DFT results

HSE06 hybrid DFT gives interstitial Ge in 4H-SiC [P63mc] (in the lowest form on its migration path) (remark: a rival form or path lies close; not checked against measurements) a relaxation volume for q = +2, EF at the VBM of 14.3 Å3 and a charge-state +2 relaxation volume, Fermi level pinned to the conduction band edge of 15.0 Å3.
r2SCAN meta-GGA predicts that interstitial Ga in gallium nitride (ground-state structure at each charge state q) (remark: not checked against measurements) has a relaxation volume for q = +3, EF at the VBM of 16.1 Å3, a charge-state +3 relaxation volume, Fermi level pinned to the conduction band edge of 33.2 Å3, a strain derivative of the defect formation energy, dE_f/dε, for biaxial tension in the (001) plane, q = +3, EF at the VBM of -394 meV/% and a linear coefficient of E_f(ε) for uniaxial stress in the [100] direction, ε > 0 in tension, charge state +3, εF at the VBM of -133 meV/%.
r2SCAN meta-GGA predicts that B on C's site next to a vacancy of C in C [Fd-3m] (in the lowest form on its migration path) (remark: this method missed its lab check) has a relaxation volume for q = -1, EF at the VBM of 1.2 Å3 and a charge-state -1 relaxation volume, Fermi level pinned to the conduction band edge of 0.4 Å3.
DD-r2SCAN predicts that a vacant O site in hexagonal lanthana (ground-state structure at each charge state q) (remark: not checked against measurements) has a relaxation volume for q = +1, EF at the VBM of 4.5 Å3 and a charge-state +1 relaxation volume, Fermi level pinned to the conduction band edge of 4.9 Å3.
DD-r2SCAN gives a Ti interstitial defect in β-silicon nitride [No. 176] (ground-state structure at each charge state q) (remark: not checked against measurements) a relaxation volume for q = +1, EF at the VBM of 2.9 Å3 and a charge-state +1 relaxation volume, Fermi level pinned to the conduction band edge of 5.1 Å3.
DD-r2SCAN predicts that a F interstitial defect next to F replacing O in monoclinic hafnia [No. 14] (ground-state structure at each charge state q) (remark: not checked against measurements) has a relaxation volume for q = -1, EF at the VBM of 4.7 Å3 and a charge-state -1 relaxation volume, Fermi level pinned to the conduction band edge of 3.4 Å3.
DD-r2SCAN gives a vacant Al site next to B replacing Al in aluminum nitride (ground-state structure at each charge state q) (remark: not checked against measurements) a relaxation volume for q = -1, EF at the VBM of -6.1 Å3, a charge-state -1 relaxation volume, Fermi level pinned to the conduction band edge of -13.1 Å3, a strain derivative of the defect formation energy, dE_f/dε, for biaxial tension in the (001) plane, q = -1, EF at the VBM of -38 meV/%, a strain derivative of the defect formation energy for uniaxial stress along [100] (tensile strain positive), charge state -1, EF at the VBM, minimum over defect orientations of -41 meV/% and a formation energy change per unit tensile strain under [100] uniaxial stress, highest value over orientations, q = -1, EF at the valence band maximum of 10 meV/%.
r2SCAN meta-GGA gives a Zn interstitial defect in β-gallium(III) oxide [No. 12] (lowest-energy state along the hop path) (remark: a rival form or path lies close; not checked against measurements) a relaxation volume for q = +2, EF at the VBM of 15.1 Å3 and a charge-state +2 relaxation volume, Fermi level pinned to the conduction band edge of 29.5 Å3.
r2SCAN meta-GGA predicts that Ca replacing Al in α-aluminum oxide [No. 167] (ground-state structure at each charge state q) (remark: not checked against measurements) has a relaxation volume for q = +1, EF at the VBM of 13.0 Å3 and a charge-state +1 relaxation volume, Fermi level pinned to the conduction band edge of 21.0 Å3.
r2SCAN meta-GGA predicts that a Na interstitial defect in silicon (lowest-energy state along the hop path) (remark: this method missed its lab check) has a relaxation volume for q = +1, EF at the VBM of 14.9 Å3 and a charge-state +1 relaxation volume, Fermi level pinned to the conduction band edge of 12.1 Å3.
RPBE predicts that an O interstitial defect in rocksalt tantalum carbide (lowest-energy state along the hop path) (remark: not checked against measurements) has a relaxation volume ΔV_rel of 11.6 Å3.
r2SCAN meta-GGA gives interstitial Mn in zinc-blende SiGe [F-43m] (an ordered alloy, in its lowest form at each charge) (remark: not checked against measurements) a relaxation volume for q = +2, EF at the VBM of 12.4 Å3, a charge-state +2 relaxation volume, Fermi level pinned to the conduction band edge of 6.8 Å3, a strain derivative of the defect formation energy, dE_f/dε, for biaxial tension in the (001) plane, q = +2, EF at the VBM of -85 meV/% and a linear coefficient of E_f(ε) for uniaxial stress in the [110] direction, ε > 0 in tension, charge state +2, εF at the VBM of -41 meV/%.